## B19 Mg0.5Cd0.5
r²SCAN results
density: 5.44 g/cc
energy relative to competing phases: -19 meV per atom
E_coh per atom: 1.50 eV/atom
N(EF): 0.27 per eV per atom

## VB2O4 [#60]
r²SCAN+U results
calculated smallest valence-to-conduction band separation at the same k-point: 2.63 eV

## ordered Pd2Sn0.5Si0.5 [#26]
r²SCAN+rVV10 results
density: 10.09 g/cc
energy relative to competing phases: 58 meV per atom
E_coh per atom: 4.94 eV/atom
N(EF): 0.19 per eV per atom

## Ti5Sb(310) slab [#12]
r²SCAN results
specific surface energy: 1.6 J m-2

## Sc3S2 [#166]
r²SCAN results
bulk elastic modulus: 89 GPa

## Hf2ZrSi2 [#127]
r²SCAN results
density: 9.21 g/cc
energy relative to competing phases: 23 meV per atom
E_coh per atom: 6.40 eV/atom
N(EF): 0.68 per eV per atom

## YNiSi [Pnma]
r²SCAN results
cell volume per atom: 17 A^3/atom

## FeSi-type RuGe(111) slab
r²SCAN results
remark: may be polar
specific surface energy: 1.9 J m-2

## normal spinel CoGa2O4
HSE results
cell volume per atom: 10 A^3/atom

## Li6MgNi7O16 [P-1]
r²SCAN results
formation enthalpy: -1.5 eV/atom

## B2 CoAl [Pm-3m], (211) surface
r²SCAN results
workfunction: 4.6 eV

## Sr2Pd4Zn5 [#69]
r²SCAN results
bulk elastic modulus: 77 GPa

## C15 ZrFe2 [Fd-3m]
r²SCAN results
bulk elastic modulus: 134 GPa
experiment: bulk modulus = 148.2 GPa

## CuTa2S4 [#156]
the RPA on a reaction (on r²SCAN's orbitals, with some energies from r²SCAN+rVV10) results
remark: from its rivals
mean discharge potential against lithium with a lower cut-off of 0.05 V from the random-phase approximation (RPA): 1.39 V

## CuZn2AlSe4 [#121]
r²SCAN's bands and phonons, by Fröhlich's formula results
Fröhlich α (electron or hole, whichever is larger) with r2SCAN phonons: 0.7

## ordered CdSn0.5Si0.5P2 [#82]
a learned potential, quasi-harmonic to first order, on a structure that the potential relaxed and DFT didn't results
αc (300 K, MLIP): 0.8 ×10⁻⁶ K⁻¹